First-principles data

hydroxylated monoclinic HfO2 (-111) facet with 2.3 terminal OH and 2.3 μ-OH groups per nm², surface O atom (bonded to 3 Hf, and to Hf of the adsorbate; 1.3 Å below the adsorbate-free surface's top heavy atom) beside the adsorbed product of the step O-Hf(NEtMe)3* → O-HfH(NEtMe)2* + MeN=CHMe (earlier: Hf(NEtMe)4 binds at O-H and loses NEtMe as HNEtMe), adsorbed at an areal density of 0.76/nm² by r2SCAN on r2SCAN+rVV10 geometries (remark: the product may have lower forms) → Bader charge of O (ground state) -1.35 e, Bader charge of O (with the core hole, counting its charge) -0.83 e
substrate-free HfO2 film with a thickness of 6 cation layers, cut parallel to the (001) plane of the polar Pca21 crystal, P along [001], 1×2 supercell, 2 each of OH⁻ on the (+) polar surface and H⁺ on the (−) polar surface, Hf-site doping with 2 In plus 1 O vacancy per 52 Å² supercell, In in cation layer 1 counted from the (+) surface by one-shot HSE06 on r2SCAN+rVV10 orbitals and geometries (remark: not checked against measurements; includes a lasting rearrangement of the host; sensitive to the arrangement of H; the k-mesh can miss a band edge) → ionisation energy (polarization's positive face) 8.22 eV, ionisation energy (polarization's negative face) 6.44 eV, electron affinity (polarization's positive face) 3.76 eV, electron affinity (polarization's negative face) 1.98 eV, theoretical band gap (counting any surface states) 4.46 eV
SiH2(OH)–Ge(GeH3)3 + H2O (aqueous Si–Ge cleavage, SiGe cluster model), +3 explicit H2O, pure H2O, direct, no adduct by LC-ωPBE-D3(BJ)/SMD//B3LYP-D4 (remark: this method missed its lab check; ωB97M-V's barriers for Ge and SiGe are far above those from measured etch rates) → Gibbs energy barrier at 25 °C (largest rise from the reactants or any minimum reached first) 87.7 kJ/mol, log10 of the Eyring rate per bond in s⁻¹ (25 °C, in pure water) -2.6
gas-phase reaction Al(CH3CH(CH2)CH3)I2 → Al(CH3)I2 + CH3CHCH2 by r2SCAN+rVV10//PBE0-D3(BJ) (remark: not checked against measurements) → reaction enthalpy at 298 K 84.0 kJ/mol
reaction Ru(acac)3(g) + 3 chd(g) → Ru(s) + 9/2 cyclo[CH2CH2CH2CH2CHCH](g) + 6 CO(g), acac: acetylacetonate, chd: 1,3-cyclohexadiene by ωB97M-V with measured sublimation enthalpies (remark: this method missed its lab check) → reaction enthalpy at 298 K 0.40 eV
silicon dioxide, primary O recoil, α-quartz form, 0 K, 180-atom system, one knock-on event transferring 22.6 eV in the [-0.02 0.02 0.01 -1] direction to an atom with 2 bonded Si neighbours, aimed 43° away from one, initial line of flight missing the Si site 1.2 Å ahead by 1.1 Å by RPBE on r2SCAN geometries (remark: not checked against measurements) → potential energy over the perfect crystal's (at the trajectory's highest frame) 16.79 eV
aqueous cleavage of the B-O bond of B(OH)2-OSi(OH)3 (a cluster model of borosilicate glass) by HF with H3PO4, 3 additional explicit water molecules, 1 M preassociated etchant, associative pathway by B3LYP-D4/C-PCM (remark: this method missed its lab check) → Gibbs energy rise at 25 °C (between the two points that set ωB97M-V's barrier) 40.1 kJ/mol
InGaZnO4 (amorphous, low density, 4.75 g/cm³), O atom (bonded to 2 In and 1 Ga; 3.22 Å from the defect) at interstitial H (charge +1; as a hydroxyl; nearest metals Ga at 2.5 Å, Ga at 2.5 Å, Zn at 2.6 Å, In at 2.9 Å and In at 3.2 Å) by DFT (r2SCAN) (remark: such values missed their lab check; a learned potential made the glass; the structure isn't a minimum in HSE06) → quadrupole coupling C_Q of ¹⁷O 5.17 MHz, field-gradient asymmetry η 0.71
aqueous reaction Si(OH)3-OH + H2PO4⁻ (Si–O bond scission), 3 additional explicit water molecules, 1 M etchant, associative mechanism by ωB97M-V/SMD//B3LYP-D4 (remark: this method missed its lab check) → gas-phase electronic part of the Gibbs energy barrier at 25 °C -108.4 kJ/mol, continuum solvation part of the Gibbs energy barrier at 25 °C 112.8 kJ/mol, zero-point part of the Gibbs energy barrier at 25 °C 2.4 kJ/mol, thermal enthalpy part of the Gibbs energy barrier at 25 °C -0.7 kJ/mol, entropic (-TΔS) part of the Gibbs energy barrier at 25 °C 52.5 kJ/mol
corundum (aluminum oxide), Fe_{Al}, charge 0, spin 5/2, about C3 symmetry, nucleus: O with 3 Al at 1.84 to 1.97 Å and 1 Fe at 1.92 Å, 1.92 Å from the atom with the most spin, mean of 3 alike by r2SCAN on HSE06 geometries → quadrupole coupling eQVzz/h of ¹⁷O 2.03 MHz, net spin on the atom (in its Voronoi cell) 0.148 electrons
C in Fd-3m, Se on C's site, charge +2 by DFT (PBEsol) (remark: from a small supercell, whose images affect the defect strongly) → distance from Se to C (the 4 nearest C) 1.78 Å, stretching force constant between Se and C (the 4 nearest C) 24.4 eV/Å²
dissociation step Al(N(CH3)2)2Br(ad) → Al(N(CH3)2)2(ad) + Br(ad) on the Al-terminated γ-TiAl(110) slab by harmonic transition-state theory on rev-vdW-DF2 (remark: this method missed its lab check on barriers) → log10 of the forward rate constant in s⁻¹ (200 °C) 9.6, log10 of the forward rate constant in s⁻¹ (300 °C) 10.1, log10 of the forward rate constant in s⁻¹ (400 °C) 10.5, log10 of the backward rate constant in s⁻¹ (300 °C, per site at unit coverages) 11.2, log10 of the reaction probability per collision from the gas (300 °C) 0.0